DFT results

Q: What does B2GP-PLYP-D3(BJ)//ωB97X-D3(BJ) give for the gas-phase ion-pair formation e⁻ + Fe(CO)4(NCMe) → Fe(CO)3(NCMe)⁻ (rearranged) + CO⁺ + e⁻ (NCMe: acetonitrile) (remark: not checked against measurements; the double hybrid and the other functionals disagree; spin-contaminated)?
A: The thermochemical threshold energy at 0 K is 15.74 eV.

Task: estimate the RPBE//rev-vdW-DF2 result for SiCl<sub>3</sub> adsorbed on a PtSi(011) slab (axes b < a < c), Si-terminated and precovered with 10.1 Pt per nm² (supercell area of 1.58 nm²) (remark: the same calculation in rev-vdW-DF2 missed its lab check on clean surfaces; an adsorbed state may be short-lived).
Answer: formation energy (against HCl(g), SiH4(g) and H2(g)) -3.10 eV and change in adsorption energy from the clean surface (positive if weaker) -0.53 eV

Q: What does HSE06 on r2SCAN geometries give for an O atom (bonded to 1 In and 2 Ga; 3.95 Å from the defect) at interstitial H (charge -1; as a hydroxyl; nearest metals Ga at 2.5 Å, Ga at 2.6 Å, Ga at 2.8 Å, Ga at 3.0 Å and Ga at 3.2 Å) in amorphous In-Ga mixed oxide with a molar In-to-Ga ratio of 1:5 (remark: such values missed their lab check; a learned potential made the glass; metals trap two of the electrons, and in HSE06 such forms are almost never as stable as charge +1; includes a lasting rearrangement of the glass)?
A: The quadrupole coupling C_Q of ¹⁷O is 6.07 MHz.

Task: estimate the r2SCAN ΔSCF on r2SCAN+rVV10 geometries result for a Pt atom (bonded to 4 C, and to 3 Ru of the surface) of intact adsorbed Pt(MeCp)Me3 on bare (0001)-oriented ruthenium surface (coverage 0.99 × 10¹⁴ cm⁻²) (remark: its lab check passed, but had no case like this; partly dissociated, with a bond stretched by over 18%; its calibration, in a metal, may not carry over; at best metastable, as a reacted form is lower; less sure for a transition metal in a compound).
Answer: core-level Pt 4f7/2 binding energy (from the Fermi level, calibrated to one measured line) 72.32 eV

Task: estimate the PBEsol on HSE06 geometries result for an O vacancy (charge 0; 4.7 Å into the amorphous Si4O5N2 from the interface; nearest its centre are Si at 1.4 Å, Si at 1.4 Å and O at 2.4 Å) in a stack of Si4O5N2 on Si(001) (remark: atoms' shifts narrowly missed their lab check; one small model of the interface).
Answer: initial-state O 1s binding-energy shift caused by the defect (one atom 2.7 Å from the defect's centre) 0.00 eV, initial-state O 1s binding-energy shift caused by the defect (one atom 2.8 Å from the defect's centre) -0.11 eV, initial-state O 1s binding-energy shift caused by the defect (one atom 3.3 Å from the defect's centre) 0.02 eV, initial-state Si 2p binding-energy shift caused by the defect (one atom 3.3 Å from the defect's centre) 0.07 eV, initial-state O 1s binding-energy shift caused by the defect (one atom 3.7 Å from the defect's centre) 0.02 eV and initial-state Si 2p binding-energy shift caused by the defect (one atom 3.7 Å from the defect's centre, the lower in value of 2 sorts there) 0.02 eV

Task: estimate the RPBE//r2SCAN+rVV10 result for the reaction O-Al(OMe)2* + H2O → O-Al(OH)(OMe)* + MeOH (co-reactant's ligand exchange; following O-H* + Al(OMe)3 → O-Al(OMe)2* + MeOH; the grafted Al is bonded to one O and two OH of the surface) on hydroxylated α-Al<sub>2</sub>O<sub>3</sub>(0001) with 15.3 bridging OH per nm² (cell area 1.37 nm²) (remark: not checked against measurements).
Answer: adsorption energy before reaction (negative if bound) -0.10 eV, reaction energy (from the separated reactants to the separated products) -0.08 eV, reaction energy (from the separated reactants to the separated products, at the best site found) -0.20 eV, reaction energy (from the separated reactants to the adsorbed products, before desorption) 0.17 eV and desorption energy of the gaseous product -0.25 eV

Task: estimate the PBEsol + non-self-consistent spin-orbit coupling on rescaled r2SCAN geometries result for a free-standing 2.06 nm thick (0001) film of Pd2Al3 (P-3m1) (20 atomic layers, both faces Al-terminated and cut 1.02 Å above the next Pd layer, 300 K, current along [1-100]) (remark: not checked against measurements).
Answer: ballistic conductance per width 14.0 G₀/nm, ballistic conductance per cross-sectional area 0.526 ×10¹⁵ S/m², ratio to the bulk's ballistic conductance per area 0.929 and ratio to the bulk's conductivity (at the same constant relaxation time) 0.968

Q: What does DD-r2SCAN give for a complex of a H interstitial and a native O interstitial in bixbyite indium(III) oxide (Ia-3, cubic) (spin-polarized, total moment 1 μB at charge state +2 and 0 μB at charge state +1, not the lowest-energy structure but a metastable one at charge state +2) (remark: the pair isn't bound at some charges; such barriers missed their lab check, and real ones can be far lower)?
A: The classical capture barrier from the configuration-coordinate curves (electron capture at charge +2) is 0.31 eV.

Q: What does rev-vdW-DF2 give for solid Pb(C14H24P)2 (C14H24P has SMILES Cc1c(C(C)(C)C)[p-]c(C(C)(C)C)c1C) (crystalline molecular solid, P21/c symmetry, primitive-cell Z = 4) (remark: this method missed its lab check on differences between like compounds; this functional's sublimation energies depend on the pseudopotentials)?
A: The static sublimation energy (no vibrations) is 156.2 kJ/mol, the sublimation enthalpy at 298 K (estimated as the static energy minus 2RT) is 151.2 kJ/mol, the energy to separate the crystal into unrelaxed molecules is 164.4 kJ/mol and the energy change of a free molecule on relaxing from its shape in the crystal is -8.2 kJ/mol.

Task: estimate the DD-PBE0 on HSE06 geometries result for Sc on Si's site next to Sc on Si's site in 4H-SiC (P63mc) (4H polytype, charge -1, spin 1/2, on the quasi-cubic site of Si and the quasi-cubic site of Si, about C1 symmetry, nucleus: C with 4 Si at 1.87 to 1.90 Å, 2.92 Å from the atom with the most spin).
Answer: isotropic ¹³C hyperfine coupling a 9.82 MHz, axial ¹³C hyperfine coupling b (A∥ = a + 2b) 2.99 MHz and net spin on the atom (in its Voronoi cell) 0.025 electrons

Task: estimate the DD-r2SCAN result for Cd-site Nb in cadmium telluride (spin magnetic moments of 1 and 2 μB in charge states +2 and +1, respectively).
Answer: transition level above valence band (+2/+1) 0.16 eV and transition level below conduction band (+2/+1) 1.64 eV

Q: What does r2SCAN+rVV10 give for the ligand transfer F* + AlCl(CH3)2 → CH3* + AlFCl(CH3), which hands CH3 to a top La atom (originally bonded to 9 F; already with 1 CH3 in place of as many F) on LaF<sub>3</sub>(0001) surface (1.33 nm² supercell) (remark: not checked against measurements; the ligand ends on another atom)?
A: The reaction energy (from the separated reactants to the separated products) is 0.99 eV and the desorption energy of the gaseous product is 1.32 eV.

Q: What does RPBE on r2SCAN geometries give for Sn diffusing by the vacancy mechanism in tantalum nitride (P-6m2, hexagonal) (occupying the N lattice site, associated with a missing N atom) (remark: the same calculation in r2SCAN missed its lab check; may not be converged with the cell's size; a structure wasn't relaxed in its final electronic state)?
A: The activation energy of diffusion at a fixed vacancy concentration is 3.55 eV.

Q: What does LDA give for N-doped monoclinic HfO<sub>2</sub> (P21/c) with N on 3.12% of anion sites and charge-compensating vacancies on 1.56% of O sites (in its most stable orientation for a coherent match to the (001) plane of the polar polymorph under -2% biaxial strain, Hf<sub>32</sub>O<sub>61</sub>N<sub>2</sub> supercell) (remark: not checked against measurements)?
A: The shortest edge of the pseudocubic cell is 4.880 Å, the middle edge of the pseudocubic cell is 5.075 Å and the longest edge of the pseudocubic cell is 5.307 Å.

Q: What does r²SCAN give for ruthenium substituted on a Ti site at the CSL interface between C54-type TiSi<sub>2</sub>(001) and bcc Ta(110) (one solute atom every 1.18 nm², tantalum strained 1.6% and 0.2% to fit a 6:15 ratio of surface cells at 10.7° rotation, in the setting with a shortest and c longest) (remark: not checked against measurements; an idealized interface, with no sites tried inside the Ta; the conductor would break within itself first)?
A: The free-surface segregation energy from a substitutional site in bulk TiSi2 (negative if bound) (solute on the Ta fracture surface) is 0.85 eV.

Task: estimate the DD-r2SCAN result for a complex of substitutional N and substitutional Pt in silicon (spin magnetic moments of 0 and 1 μB in charge states +1 and 0, respectively) (remark: one charge is never the lowest (negative U); such values missed their lab check).
Answer: emission width at 0 K (electron capture at charge +1) 0.11 eV and emission width at 0 K (hole capture at charge 0) 0.12 eV

Task: estimate the r²SCAN result for an O atom (bonded to 1 In and 2 Ga; 3.23 Å from the defect) at interstitial H (charge +1; as a hydroxyl; nearest metals Zn at 2.4 Å, Ga at 2.5 Å, In at 2.7 Å, Zn at 2.8 Å and Zn at 2.9 Å) in amorphous In-Ga-Zn-O (In:Ga:Zn = 1:2:1) (remark: not checked against measurements; a learned potential made the glass; without the cell's charged background, about 0.2 eV higher per unit of positive charge; with the core hole its sign may differ).
Answer: initial-state O 1s binding-energy shift (relative to its element's mean in the defect-free film) 0.25 eV and initial-state O 1s binding-energy shift (relative to the same atom without the defect) 0.12 eV

Q: What does r2SCAN+rVV10 give for a surface F atom (bonded to Si of the adsorbate; accepting an H bond from N; 0.7 Å above the adsorbate-free surface's top heavy atom) beside reacted SiMe3Cl (split into C3H9FSi (with F from the slab, with no bond to the surface) and Cl (on Ga)) on GaN(10-10), with one F on each top Ga and one H on each top N (coverage 1.01 × 10¹⁴ cm⁻²) (remark: other products may be lower)?
A: The bond length F-Si (to the adsorbate) is 1.64 Å and the hydrogen-bond length from H to its acceptor (accepted from N) is 2.12 Å.

Q: What does BEEF-vdW on rev-vdW-DF2 geometries give for an ordered monolayer of the thiol C11H25NS (R-SH → RS* + ½ H2, R = 11-aminoundecyl) on bare (110) surface of RuAl (coverage 3.99 molecules nm⁻², 1 per surface cell) (remark: this kind of calculation missed its lab check; r2SCAN+rVV10's magnetism here may be an artefact; such changes were mostly too negative)?
A: The change in work function on coating is -0.33 eV.

Q: What does optB88-vdW//rev-vdW-DF2 give for iodine loss from adsorbed SiHI<sub>3</sub> (SiHI<sub>3</sub>* → SiHI<sub>2</sub>* + I*) on the Si/Ti-terminated C54-TiSi<sub>2</sub>(131) slab with bulk axes a < b < c (remark: not checked against measurements)?
A: The reaction energy (each species adsorbed separately) is -1.02 eV.

Q: What does r²SCAN give for an O atom (bonded to 4 Zn; 2.98 Å from the defect) at an O vacancy holding one H (charge +1; as H on metal; the missing O was bonded to 1 Ga and 3 Zn; nearest metals Ga at 1.9 Å, Zn at 2.1 Å, Zn at 2.7 Å, Ga at 2.8 Å and Zn at 3.1 Å) in amorphous Ga-Zn mixed oxide with a molar Ga-to-Zn ratio of 1:1 (remark: not checked against measurements; a learned potential made the glass; without the cell's charged background, about 0.2 eV higher per unit of positive charge; with the core hole its sign may differ)?
A: The initial-state O 1s binding-energy shift (relative to its element's mean in the defect-free film) is 0.62 eV and the initial-state O 1s binding-energy shift (relative to the same atom without the defect) is 0.19 eV.

Task: estimate the RPBE//rev-vdW-DF2 result for the reaction CH3CH(CH3)OH* → CH3CH(CH3)O* + H* on Mo(110) precovered with 5.3 I per nm² (1.12 nm² cell) (remark: the reactant is unbound in this method, so this means little).
Answer: activation barrier from the adsorbed reactant 0.61 eV

Q: What does LAK on r2SCAN geometries give for an O atom (bonded to 3 In and 1 Zn; to 3 In and 2 Zn without the defect; 2.33 Å from the defect) at an O vacancy (charge +2; the missing O was bonded to 3 In and 1 Ga; nearest metals In at 2.2 Å, In at 2.3 Å, In at 2.5 Å, Ga at 2.6 Å and Ga at 3.1 Å) in amorphous In-Ga-Zn-O (In:Ga:Zn = 2:1:3) (remark: such values missed their lab check; a learned potential made the glass; the sign means little, as η is near 1)?
A: The quadrupole coupling C_Q of ¹⁷O is -2.02 MHz.

Task: estimate the r2SCAN+rVV10 result for antipolar orthorhombic (Pbca) Hf0.5Zr0.5O2 with Sc on 6.25% of the cation sites and H on 3.12% of the anion sites (stress-free, one quasi-random Hf15Zr15Sc2O62H2 cell).
Answer: effective coordination number of Sc 6.8, mean bond length of Sc 2.152 Å, effective coordination number of Hf 6.9, mean bond length of Hf 2.133 Å, effective coordination number of Zr 6.8 and mean bond length of Zr 2.144 Å